Within sX-LDA, a (112̄0) slab of NaLuSe₂ (R3̄m) (8.0 Å slab) is found to have an ionization energy of 5.6 eV.
Within DFT-HSE06, the Se_Sb⁰ defect in Sn₂Sb₂Se₅ (P3̄m1) (vs. pure elements, 36 atoms/cell) (remark: doubtful: it includes the strain energy of another functional's geometry) is found to have a defect formation energy of 1.2 eV.
Within optPBE-vdW, Co₅Ag₃ (Imm2) (remark: doubtful: it includes the strain energy of another functional's geometry) is found to have an energy of formation of 0.4 eV/atom.
Within MS1, the Al_P⁰ defect in InAl₂PSb₂ (P3m1) (54-atom host supercell) is found to have a calculated widest gap near the Fermi level of 0.391 eV and a calculated gap between filled and empty levels of 0.000 eV.
Within DFT-PBEsol, a (110) slab of Zr₄NiZn₃ (P4/mmm) (6.9 Å slab) is found to have a surface energy of 1.8 J/m2.
Ti8ZnSb2 (C2/m) was studied in DFT-PBEsol, where its energy of formation equals -0.3 eV/atom.
Within TM, the Pb_Ga defect in Zr₅Co₂Ga (I4/mcm) (1 of 4 replaced) is found to have a density of states within about 0.4 eV of the Fermi level of 1.161 states/eV per atom.
Within DD-r2SCANH, Sr₃TiO₅ (I4/mcm) is found to have a calculated widest gap near the Fermi level of 5.764 eV and a calculated gap between filled and empty levels of 5.764 eV.
Within MS-PBEl, the V_Ti⁰ defect (next to 4 O) in Ti₈CO₄ (P4̄m2) (vs. pure elements, 26 atoms/cell) (remark: doubtful: it includes the strain energy of another functional's geometry) is found to have a defect formation energy of 1.1 eV.
Hf3Ti3CoSb2 (P-62m) was studied in DFT-HSE06, where its volume equals 19 Å³/atom.
Within rVV10, the V_O⁰ defect in K₂FeO₆I (Fm3̄m) (40-atom host supercell) (remark: not the ground state; doubtful: the moment doesn't fit the electron count, so bands are partly filled on this k-mesh) is found to have a net spin moment of the cell of 19.54 μB and a largest spin moment on one atom of 3.879 μB.
The Sn_In defect in Ag₂InSe₂S (Cc) (1 of 6 replaced) was studied in DFT-PBEsol, where its substitution energy equals 0.0 eV.
Within DFT-HSE06, a (100) slab of NbMoO₄ (I4̄m2) (4.0 Å slab) is found to have a calculated band gap of 0.0 eV.
NiPdAuZn (Pmmm) was studied in DFT-r2SCAN, where its density equals 12.66 g/cm³, its mean distance to the nearest neighbour equals 2.636 Å, its mean distance from Ni to its 12 nearest neighbours equals 2.711 Å and its mean distance from Pd to its 12 nearest neighbours equals 2.711 Å.
The In_Ru defect in RuCoNi₂Al₄ (P4/mmm) (1 of 4 replaced) was studied in PBEsol+DMFT, where its largest lasting moment of a d shell in the paramagnet equals 0.341 μB and its largest instantaneous moment of a d shell equals 1.369 μB.
The V_Te⁰ defect (site 1 of 4) in ordered Hf₀.₇₅Ti₀.₂₅SeTe (P3m1) (36-atom host supercell) was studied in BEEF-vdW, where its density of states within about 0.4 eV of the Fermi level equals 0.403 states/eV per atom.